DFT results

r2SCAN run on Sn2Pb3Se2Te3 in R3m, (11-20) face, 4.4 Å film finished: surface formation energy = 0.19 J/m^2
PBEsol run on calcium zinc oxysulfide (CaZnOS) in P63mc, (11-20) face, 5.6 Å film finished: surface formation energy = 0.83 J/m^2
HSE06 run on NbYN2O in Pmc21 finished: lattice parameter a = 3.626 Å, unit-cell parameter b = 6.151 Å, length of lattice vector c = 5.787 Å, calculated density = 5.811 g/cc, average distance from each atom to its closest neighbor = 2.013 Å, mean separation ⟨d⟩ between niobium and its 5 closest neighbors = 1.996 Å
WC run on zinc-blende gallium nitride in F-43m, substitutional Sb on the Ga site, 1 in 16 finished: substitutional energy = 4.69 eV
MACE-MPA-0 (machine-learned potential) run on Sr6SiGeO2 in Pmn21 finished: speed of sound (shear waves, polycrystal) = 2.789 km s⁻¹, Θ_D (elastic) = 311.3 K
WC run on calcium pyrotantalate (Ca2Ta2O7) in Fd-3m, substitutional As on the O site (next to 4 Ca), 1 in 28 finished: total spin moment m_s of the cell = 1 μB, highest spin magnetic moment among all atomic sites = 0.629 μB
r²SCAN+D3(BJ) run on zincblende magnesium selenide, substitutional W on the Mg site, 1 in 27 (remark: doubtful: it includes the strain energy of another functional's geometry) finished: substitutional energy = 6.40 eV
r²SCAN+SOC run on AlPdPt2 in P4/mbm, neutral Pt-on-Pd antisite, 32-atom cell finished: density of states within about 0.4 eV of the Fermi energy = 0.563 states/eV per atom